Simulation summary

Compound	Space group	Method	Polycrystalline shear modulus in the Voigt-Reuss-Hill approximation [GPa]	Hill-averaged Young's modulus [GPa]	Hill-averaged Poisson ratio	Speed of sound (longitudinal, polycrystalline) [km s⁻¹]	Transverse elastic wave velocity in the polycrystal [km s⁻¹]	θD from elastic constants [K]
Pd2HgAg	C2/m	PET-OMat-S (machine-learned potential)	33.55	91.80	0.368	3.583	1.638	212.5